DFT results

Q: What does SevenNet-0 (machine-learned potential) give for substitutional O on the N site in Li3N (#191) (substituted fraction x = 1/8)?
A: The substitution energy is -3.69 eV.

Task: estimate the LDA result for substitutional I on the Se site in a sheet of Bi2S2Se (substituted fraction x = 1/7) (remark: doubtful: it includes the strain energy of another functional's geometry).
Answer: substitution energy 0.39 eV

Q: What does r2SCAN give for Bi substituting for Te (site 3 of 3) in CdZn3SeTe3 (R3m) (1 in 12)?
A: The substitution energy is 2.06 eV.

Task: estimate the r2SCAN result for substitutional Sr on the Na site in NaLi2CrO4 (#121) (substituted fraction x = 1/4) (remark: doubtful).
Answer: substitution energy -2.33 eV

Q: What does r2SCAN give for substitutional Sb in body-centered cubic V (substituted fraction x = 1/32)?
A: The substitution energy is -0.88 eV.

Q: What does r2SCAN give for substitutional Fe on the Pt site in ZrPtIn5 (#123) (substituted fraction x = 1/4)?
A: The substitution energy is 1.83 eV.

Q: What does HSE06 give for substitutional Cd on the B site in CsBC4N4 (#15) (substituted fraction x = 1/4) (remark: doubtful: the cell isn't fully relaxed)?
A: The substitution energy is 5.61 eV.

Task: estimate the r2SCAN+rVV10+SOC result for Pb substituting for Ta in TaMo6 (R-3) (1 in 5) (remark: doubtful: it includes the strain energy of another functional's geometry).
Answer: substitution energy 2.90 eV

Task: estimate the r2SCAN result for substitutional Nb on the Sc site in ScNi2P2 (#164) (substituted fraction x = 1/6).
Answer: substitution energy 1.15 eV

Q: What does r2SCAN give for substitutional Rh on the Ge site in MnGaGe (#129) (substituted fraction x = 1/8)?
A: The substitution energy is -0.64 eV.

Q: What does r2SCAN give for substitutional Ag on the Pt site in moncheite (PtTe2) (substituted fraction x = 1/9)?
A: The substitution energy is 1.45 eV.

Q: What does LDA give for substitutional P on the O site (site 1 of 3) in hexagonal perovskite Ba5Ta4O15 (substituted fraction x = 1/15) (remark: doubtful: it includes the strain energy of another functional's geometry)?
A: The substitution energy is 7.49 eV.